First-principles data

formula; symmetry; case; theory; remark; result
WMnFeAl; F-43m; (110) surface, 8.2 Å film; GGA-PBEsol; -; "DOS near EF (about ±0.2 eV) 0.842 states/eV per atom; spin polarization ratio near the Fermi energy -28.91 %; maximum local spin moment 2.436 μ_B"
Zr₄Ru; No. 87; (110) facet, 11.0 Å thick film; rev-vdW-DF2; -; DOS near EF (about ±0.2 eV) 1.063 states/eV per atom
Mo₃Ag; No. 65; (010) facet, 8.7 Å thick film; HSE; -; DOS near EF (about ±0.2 eV) 0.596 states/eV per atom
hR24-tungsten triboride; No. 166; -; r²SCAN+SOC; -; DOS near EF (about ±0.2 eV) 0.088 states/eV per atom
V2Co2Zn; P4/mbm; (100) surface, 10.1 Å film; r²SCAN; doubtful; "DOS near EF (about ±0.2 eV) 0.761 states/eV per atom; spin polarization ratio near the Fermi energy -1.35 %; maximum local spin moment 1.373 μ_B"
MnNiSe₂; No. 164; (10-10) facet, 6.3 Å thick film; r²SCAN; -; "DOS near EF (about ±0.2 eV) 0.559 states/eV per atom; spin polarization ratio near the Fermi energy 22.23 %; maximum local spin moment 4.378 μ_B"
La₆GaSn₂; -; slab cut parallel to the (10-10) plane, ~7 Å thick, indexed on the ordered crystal's axes, outermost La replaced by Ce; GGA-PBEsol; -; "DOS near EF (about ±0.2 eV) 2.826 states/eV per atom; spin polarization ratio near the Fermi energy 58.24 %; maximum local spin moment 1.033 μ_B"
MgSc₂Au₄In; -; slab cut parallel to the (11-20) plane, thickness ≈ 12 Å, indexed as {110} in the underlying cubic cell, Sn substituted for the outermost In; r²SCAN; -; DOS near EF (about ±0.2 eV) 0.510 states/eV per atom
AuGeTe4; -; (100) film, about 10 Å thick (on the ordered crystal's own axes); LDA; -; DOS near EF (about ±0.2 eV) 0.614 states/eV per atom
Mg₂La₃In; No. 123; (110) facet, 5.5 Å thick film; HISS; -; DOS near EF (about ±0.2 eV) 0.912 states/eV per atom
Sr₂PdGe₂; No. 12; (010) facet, 8.8 Å thick film; HSE; -; DOS near EF (about ±0.2 eV) 0.353 states/eV per atom
CoNi₂Cu₅; No. 160; -; r²SCAN; -; "DOS near EF (about ±0.2 eV) 0.566 states/eV per atom; spin polarization ratio near the Fermi energy -43.35 %; maximum local spin moment 1.984 μ_B"
Li₂BaCd₂Ge₂; No. 166; (10-11) facet, 11.7 Å thick film; TM; -; DOS near EF (about ±0.2 eV) 0.224 states/eV per atom
PdAg₃; -; slab cut parallel to the (100) plane, ~12 Å slab cut parallel to {0001} of the hexagonal parent structure, with Au occupying the outermost Ag sites; HSE; -; DOS near EF (about ±0.2 eV) 0.206 states/eV per atom
Ag₇Cu₂; No. 12; -; r²SCAN+SOC; -; DOS near EF (about ±0.2 eV) 0.260 states/eV per atom
Ta₄AlSi; No. 97; (100) facet, 6.2 Å thick film; r²SCAN+SOC; -; DOS near EF (about ±0.2 eV) 1.114 states/eV per atom
Pd5Ag2; C2/c; (110) surface, 9.0 Å film; LDA; -; DOS near EF (about ±0.2 eV) 1.498 states/eV per atom
MgY₂Ag; -; slab cut parallel to the (110) plane, thickness: approx. 10 Å; MS-B86bl; -; DOS near EF (about ±0.2 eV) 0.965 states/eV per atom
PdTl₂; No. 140; (101) facet, 8.7 Å thick film; r²SCAN+SOC; -; DOS near EF (about ±0.2 eV) 0.513 states/eV per atom
Rb₂NbBr₂I₄; No. 12; -; GGA-PBEsol; doubtful: a missing or small moment may come from starting with too little spin, or none; DOS near EF (about ±0.2 eV) 0.987 states/eV per atom
Fe₃Co₂Ni₂; No. 160; (11-20) facet, 4.9 Å thick film; r²SCAN; -; "DOS near EF (about ±0.2 eV) 0.735 states/eV per atom; spin polarization ratio near the Fermi energy -60.26 %; maximum local spin moment 3.220 μ_B"
Mg₃La₄Y; No. 123; (110) facet, 13.6 Å thick film; r²SCAN; -; DOS near EF (about ±0.2 eV) 1.277 states/eV per atom
CaMgYZn; F-43m; (110) surface, 7.8 Å film; GGA-PBEsol; -; DOS near EF (about ±0.2 eV) 1.161 states/eV per atom
Au4Ag; C2/m; (110) surface, 6.9 Å film; GGA-PBEsol; -; DOS near EF (about ±0.2 eV) 0.282 states/eV per atom
Ti₄CuSi₄; No. 12; (010) facet, 7.2 Å thick film; SG4; -; DOS near EF (about ±0.2 eV) 0.988 states/eV per atom
Au8Ga2Sb; C2/m; (110) surface, 11.2 Å film; r²SCAN; doubtful; DOS near EF (about ±0.2 eV) 0.286 states/eV per atom
TiRuP; No. 189; -; LDA; -; DOS near EF (about ±0.2 eV) 0.765 states/eV per atom
CaRuGa₂; No. 62; (100) facet, 11.0 Å thick film; r²SCAN-L; -; DOS near EF (about ±0.2 eV) 0.521 states/eV per atom
CuHfP₂; No. 129; (100) facet, 10.6 Å thick film; HSEsol; -; DOS near EF (about ±0.2 eV) 0.288 states/eV per atom
MgTiAu₄; -; slab cut parallel to the (010) plane, film thickness ca. 9 Å, Miller indices {001} referred to the underlying tetragonal lattice; GGA-PBEsol; -; DOS near EF (about ±0.2 eV) 0.835 states/eV per atom
ZrCuGa; F-43m; (110) surface, 6.3 Å film; HSE; -; DOS near EF (about ±0.2 eV) 0.585 states/eV per atom
ZrPdAg; P63/mmc; -; r²SCAN+D3(BJ)+SOC; -; DOS near EF (about ±0.2 eV) 0.666 states/eV per atom